Simulation summary

When the P–Si complex ($\mathrm{P_{Si}}$–$\mathrm{Si_{Hf}}$) in hafnon (HfSiO$_{4}$) (charge 0, spin 1/2, about C1 symmetry) is calculated with r2SCAN on HSE06 geometries, the total net spin on hafnium atoms is 0.01 electrons, the total net spin on oxygen atoms is 0.35 electrons, the total net spin on phosphorus atoms is 0.00 electrons and the total net spin on silicon atoms is 0.64 electrons.